Task: estimate the WC result for Cd2Al3CrS8 (R-3m) (remark: doubtful: it includes the strain energy of another functional's geometry).
Answer: energy of mixing from CdCr2S4 and CdAl2S4 in the Fd-3m structure -1.803 meV/atom

Task: estimate the WC result for Cd$_{2}$AlCr$_{3}$S$_{8}$ (R$\bar{3}$m, #166) (remark: doubtful: it includes the strain energy of another functional's geometry).
Answer: energy of mixing from CdCr2S4 and CdAl2S4 in the Fd-3m structure -1.604 meV/atom